CdPbSeTe in P3m1 was studied in DFT-PBEsol, where its volume equals 37 Å³ per atom.

Ag6MgZn in P4/mmm was studied in DFT-r2SCAN, where its volume equals 17 Å³ per atom.

Within DFT-PBE, FeNi6Pt in Pmm2 (biaxial ε∥ = -1.5%, (001) plane) is found to have a volume of 12 Å³ per atom.

Within rev-vdW-DF2, CaSn2ZnSe4 in P4mm (at 2 GPa) is found to have a volume of 25 Å³ per atom.

Within PET-OMAD-S (machine-learned potential), BeLa3PS4 in P-43m (biaxial ε∥ = +1.2%, (111) plane) is found to have a volume of 25 Å³ per atom.

Co9NbTaTi in P4mm (biaxial ε∥ = +1.5%, (110) plane) was studied in MACE-MPA-0 (machine-learned potential), where its volume equals 12 Å³ per atom.

BrClK2 in P4/mmm (pressure: 1.5 GPa) was studied in PET-MAD-S 1.6+D3(BJ) (machine-learned potential), where its volume equals 31 Å³ per atom.

S2Se2SnTi in Cm (uniaxial strain ε = -1.2% along [100]) was studied in DFT-PBE, where its volume equals 24 Å³ per atom.

Within DFT-PBEsol, Cd2HgZn3S6 in P3m1 is found to have a volume of 22 Å³ per atom.

STeW in P-3m1 (biaxial ε∥ = -0.75%, (0001) plane) was studied in DFT (LDA), where its volume equals 20 Å³ per atom.

Within PET-MAD-S 1.6 (machine-learned potential), HfNbN2 in C2 is found to have a volume of 11 Å³ per atom.

O8TiV2W in P2/m (uniaxial strain ε = -3% along [001]) was studied in DFT-PBE, where its volume equals 11 Å³ per atom.

Ga2Al2GeO8 in C2/m (at 3 GPa) was studied in PET-OMAD-S (machine-learned potential), where its volume equals 10 Å³ per atom.

Ge11Sn5 in Pm (biaxial ε∥ = -0.8%, (001) plane) was studied in PET-OMat-S (machine-learned potential), where its volume equals 27 Å³ per atom.

ISbSi in P3m1 was studied in DFT (LDA), where its volume equals 27 Å³ per atom.

KNb2VO8 in Pmmn was studied in PBE+U, where its volume equals 16 Å³ per atom.